First-principles data

Task: estimate the r2SCAN+D3(BJ)+SOC result for orthorhombic W2AuPd3 (Pmm2) (+2.4% uniaxial strain parallel to [001]).
Answer: V/N 15 Å³/atom

Q: What does r2SCAN+rVV10 give for monoclinic CoRh3As4 (Pm)?
A: The density of states N(E) averaged over approximately E_F ± 0.4 eV is 0.464 states/eV per atom and the excess enthalpy over a mechanical mixture of Pnma RhAs and Pnma CoAs is 17.41 meV per atom.

Task: estimate the HSE06 result for HfZrO4 (Pc) (+0.5% biaxial strain in the (001) plane).
Answer: calculated minimum direct energy gap 5.826 eV

Task: estimate the HSE06 result for tetragonal ordered SrMg0.5Zn0.5 (P4/mmm) (strained +1.12% in shear between [100] and [001]).
Answer: frequency of the lowest Γ-point optical mode (negative values denote imaginary frequencies) 75.38 1/cm

Task: estimate the M06-SX result for monoclinic In3PS3 (Cm) (constrained to the In3AsS3 lattice).
Answer: calculated band gap E_g 1.6 eV

Q: What does MACE-MPA-0 (machine-learned potential) give for Zr2ZnGa (P4/mmm)?
A: The V/N is 19 Å³/atom.

Q: What does MACE-MPA-0 (machine-learned potential) give for orthorhombic AgCu5 (Pmmm) (remark: without LO-TO splitting)?
A: The highest phonon wavenumber at q = 0 (without LO–TO splitting) is 223 1/cm.

Task: estimate the PBEsol result for hexagonal TiSiC2 (P6_3mc).
Answer: elastic constant C13 129.1 GPa, elastic constant C33 246.2 GPa, elastic constant C44 54.08 GPa, Voigt-Reuss-Hill Poisson ratio ν_VRH 0.320, longitudinal sound velocity v_l (polycrystalline) 8.957 km s⁻¹ and S-wave velocity of the polycrystalline material 4.610 km s⁻¹